| Compound | Symmetry | Theory | Result |
|---|---|---|---|
| hexagonal Y3RhAu2In3 | P-62m, #189 | DFT-r2SCAN | CIELAB lightness 77; CIELAB a* (+ red, − green) -1; CIELAB yellow-blue coordinate b* 6; CIELAB chroma C* 6 |
| tetragonal Li3NbO4 | I4/mmm, #139 | DFT-r2SCAN | B/G ratio 1.15; speed of sound (longitudinal) 7.85 km s⁻¹; transverse speed of sound 4.99 km s⁻¹; mean sound velocity vm 5.48 km s⁻¹; characteristic Debye temperature Θ 787 K; minimum lattice contribution to the thermal conductivity 2.3 W/m-K |
| rhombohedral Ti4Ru | R-3m, #166 | DFT-r2SCAN | abs. cross section per particle volume (small sphere in water, 400–700 nm) 9.7 μm²/μm³; abs. cross section per particle volume (small sphere in water, 700–1350 nm) 4.2 μm²/μm³ |
| tetragonal Zr4NbC4 | I4/m, #87 | DFT-r2SCAN | real part ε1 of the complex permittivity for 633 nm light 3.3; imaginary part of the dielectric function at 633 nm 16 |
| tetragonal TaNiPtCu | I-4m2, #119 | DFT-r2SCAN | Cu 3d electron count per atom (filled states) 9.7; centroid of the occupied Cu 3d PDOS (EF = 0) -3.71 eV |
| tetragonal ThCu2Sn2 | P4/nmm, #129 | DFT-r2SCAN | real part ε1 of the complex permittivity for 633 nm light 0.90; imaginary part of the dielectric function at 633 nm 24 |
| ScHf3Mo8 | R3m | DFT-r2SCAN | ħω_p 4.84 eV; Fermi velocity vF (rms) 5.62 ×10⁵ m/s; λ × ρ0 12.5 ×10⁻¹⁶ Ω m²; smallest intraband plasma frequency 4.42 eV; Drude plasma energy (maximum over directions) 5.04 eV; resistivity–mean free path product along the best axis 11.6 ×10⁻¹⁶ Ω m² |
| orthorhombic LaRh2Ga | Pmmn, #59 | DFT-r2SCAN | DOS at EF 0.36 per eV per atom |
| tetragonal Fe3Ga | I4/mmm, #139 | DFT-r2SCAN | abs. cross section per particle volume (small sphere in water, 400–700 nm) 16 μm²/μm³; abs. cross section per particle volume (small sphere in water, 700–1350 nm) 6.4 μm²/μm³ |
| monoclinic C16H10ClN3O2Zn | P21/m, #11 | r2SCAN+rVV10 | Zn 3d electron count per atom (filled states) 10; occupied Zn 3d band center relative to the valence band maximum -4.83 eV; C 2p electron count per atom (filled states) 2.7; occupied C 2p band center relative to the valence band maximum -5.10 eV; O 2p electron count per atom (filled states) 4.8; occupied O 2p band center relative to the valence band maximum -3.05 eV |
| triclinic C4H18Cl6Hg3N2O2S2 | P-1, #2 | r2SCAN+rVV10 | nearest-neighbour Hg–S distance 2.43 angstrom |
| KTlMn2Cl6 | C2/c | r2SCAN+U+rVV10 | energy offset ΔE to the next same-spin valence band 0.00 eV |